Simulation summary

MACE-MPA-0 (machine-learned potential) gives InZnScO$_{4}$ (R3m, rhombohedral) (ε$_{biax}$ = +1.5% in the (11$\bar{2}$0) plane) an energy difference ΔE with respect to the unstrained lattice of 3.584 meV/atom and a ⟨σ$_{∥}$⟩ (tension positive) of 2.933 GPa.
PET-MAD-S 1.6 (machine-learned potential) predicts that SnTaS$_{2}$ (P6$_{3}$/mmc, hexagonal) (ε$_{biax}$ = -1% in the (0001) plane) has an energy difference ΔE with respect to the unstrained lattice of 2.433 meV/atom and a ⟨σ$_{∥}$⟩ (tension positive) of -1.899 GPa.
LDA gives BiSbTe$_{3}$ (R3m, rhombohedral) (+1.5% strain applied along the [11$\bar{2}$0] axis) an energy difference ΔE with respect to the unstrained lattice of 1.179 meV/atom and a uniaxial stress (tension positive) of 0.760 GPa.
PET-MAD-S 1.6 (machine-learned potential) predicts that orthorhombic nickel germanide (Pnma, orthorhombic) (+3% (001) biaxial strain, out-of-plane dimension fixed) has an energy difference ΔE with respect to the unstrained lattice of 22.59 meV/atom and a ⟨σ$_{∥}$⟩ (tension positive) of 8.474 GPa.
MACE-MPA-0+D3(BJ) (machine-learned potential) predicts that WMoSe4 (Pmma) (-1% biaxial strain in the (100) plane) has an energy difference ΔE with respect to the unstrained lattice of 2.898 meV/atom and a ⟨σ$_{∥}$⟩ (tension positive) of -2.264 GPa.
MACE-MPA-0 (machine-learned potential) gives SnGe5N8 (R-3m) (-2.4% biaxial strain in the (11-20) plane, other dimensions held) an energy difference ΔE with respect to the unstrained lattice of 19.30 meV/atom and a ⟨σ$_{∥}$⟩ (tension positive) of -12.50 GPa.
PBEsol predicts that Sn4S5Se3 (Cm) (-1.6% uniaxial strain along [100]) has an energy difference ΔE with respect to the unstrained lattice of 1.301 meV/atom and a uniaxial stress (tension positive) of -1.029 GPa.
PET-OMat-S+D3(BJ) (machine-learned potential) predicts that ordered Ge$_{0.5}$Si$_{0.5}$C (P3m1, trigonal) (ε$_{biax}$ = +2% in the (0001) plane) has an energy difference ΔE with respect to the unstrained lattice of 13.83 meV/atom and a ⟨σ$_{∥}$⟩ (tension positive) of 9.544 GPa.